* hydroxylated m-HfO2(-111) (2.3 terminal + 2.3 bridging OH nm⁻²), recoil ejection of OH from the surface, 8.009 eV of recoil energy imparted along the outward normal to the entire OH moiety, attached via 2 O–Hf bonds with its O lying 1.22 Å beneath the topmost atom, 1.31 nm² simulation cell, 0 K, single run: r²SCAN molecular dynamics peak restoring force on the OH group 3.80 eV/Å, Δz(OH) at peak force 0.80 angstrom, emission angle θ with respect to the surface normal as the OH comes clear 29 °, parallel kinetic energy E_∥ of OH on clearing the surface 0.28 eV, KE_rot + KE_vib of OH as it clears the surface 0.02 eV, lattice kinetic energy as the departing OH clears the slab 0.46 eV